Computed values

[DFT-PBEsol] (101)-oriented alpha-cristobalite SiO2 with 4.9 Q3 Si-OH surface sites per nm², band of the O-H stretch of hydrogen-bonded OH bonded to Si (one mode per cell) at the reacting site after the step O-MoCl3(OH)* + H2O → O-MoCl2(OH)2* + HCl (earlier: MoCl5 binds at O-H and loses Cl as HCl, then H2O replaces the grafted group's Cl with OH, releasing HCl), cell area 1.6 nm² (remark: such values missed their lab check in r2SCAN+rVV10; the product may have lower forms): harmonic wavenumber = 3315 1/cm
[DFT-PBEsol] clean Ru(0001), band of the C-H stretch of CH bonded to two C and Ru (4 modes per cell) at the reacting site after the step C5H5* → C5H4* + H* (earlier: Cp is adsorbed alone), cell area 1.0 nm² (remark: such values missed their lab check in r2SCAN+rVV10; the product may have lower forms): intensity-weighted average harmonic wavenumber = 3087 1/cm
[DFT-PBEsol] zinc-blende ZnS(110) with 1 ML of H2S (one per surface Zn), one-third dissociated into SH and H, band of the wag of SH2 bonded to Zn (mixed with the rock of SH2 bonded to Zn; the 2nd highest in wavenumber of 3 such; one mode per cell) at the reacting site after the step S-H* + MoO2Cl2 → S-MoO2Cl* + HCl, cell area 1.2 nm² (remark: the product may have lower forms): harmonic wavenumber = 620 1/cm
[DFT-PBEsol] clean Mo(110), band of the antisymmetric deformation of CH3 bonded to C (one mode per cell) at the reacting site before the step Et* + H* → C2H6 (earlier: C2H6 dissociates at a bond to H), cell area 1.1 nm² (remark: such values missed their lab check in r2SCAN+rVV10): harmonic wavenumber = 1255 1/cm
[rev-vdW-DF2] otherwise H-covered Si(001)-2×1, band of the symmetric Ge-H stretch of GeH3 bonded to Sn (one mode per cell) at the reacting site after the step Ge2H6(g) → GeH3* + GeH3* (at the two atoms of one dimer (bare Si and bare Sn)), 2.4 nm² cell (remark: the product may have lower forms): harmonic wavenumber = 2041 1/cm
[DFT-PBEsol] bare AlN(10-10) surface with no adsorbates, band of the antisymmetric Al-N stretch of N bonded to three Al and Si (mixed with the skeletal bend at Al bonded to four N; the higher in wavenumber of 2 such; 2 modes per cell) at the reacting site after the step SiMe3(NMe2) → SiMe3* + NMe2*, cell area 0.9 nm² (remark: the product may have lower forms): intensity-weighted average harmonic wavenumber = 631 1/cm
[PBEsol at r2SCAN's lattice] hexagonal lanthanum oxide, oxygen–hafnium defect pair (O_i–Hf_La), charge -1, C3 but nearly C3v symmetry, local vibrational mode: the highest of 4, an asymmetric Hf-O-O stretch (remark: its lab check passed, but had no case like this; the structure may be metastable in r2SCAN): harmonic wavenumber = 723 1/cm
[RPBE at r2SCAN's lattice] 3C-gallium phosphide, vacancy–nitrogen defect pair (VGa–NP), charge -1, C3v symmetry, local vibrational mode: the highest of 2, 2-fold degenerate (remark: the cell may be too small): harmonic vibrational frequency (64-site supercell, single k-point) = 625 1/cm